Calculated properties

crystal  space group  system  theory  remark  result
Ni₄SiGe₃  P2₁/m  -  DFT-PBEsol  -  electronic DOS in a window of about ±0.4 eV centered on the Fermi energy 0.303 states/eV per atom
NbSSe  P3m1  -  PBE+D3(BJ)  doubtful  electronic DOS in a window of about ±0.4 eV centered on the Fermi energy 0.700 states/eV per atom
TiHfPbSrO₆  Pmm2  -  PBEsol+U  doubtful  electron effective mass m* 0.84 m_0
Al₂NiCo  -  (110) thin film, about 10 Å thick, with In for the outermost Al  PW91  -  electronic DOS in a window of about ±0.2 eV centered on the Fermi energy 0.520 states/eV per atom